Simulation summary

Task: estimate the GGA-PBEsol result for Pd on Ta's site at the 1/2⟨111⟩ edge dislocation in Ta [Im-3m] (Burgers vector 1/2⟨111⟩, line along ⟨112⟩, glide plane (110), one defect per 8.0 Å of line).
Answer: distance from Pd to its nearest atom (at the core) 2.56 Å, Löwdin charge of Pd (at the core) 0.39 e, distance of its best site from the core's centre 0.9 Å and excess Voronoi volume of its best site in the clean core -2.7 %

Q: What does r²SCAN give for Pd on Si's site at the 90° Shockley partial in Si [Fd-3m] (Burgers vector 1/6⟨112⟩, line along ⟨110⟩, glide plane (111), core structure: glide set, with the single-period reconstruction, one defect per 15.4 Å of line)?
A: The distance from Pd to its nearest atom (at the core, charge 0) is 2.33 Å, the Löwdin charge of Pd (at the core, charge 0) is 0.40 e, the distance of its best site from the core's centre (charge 0) is 0.8 Å and the excess Voronoi volume of its best site in the clean core (charge 0) is 0.0 %.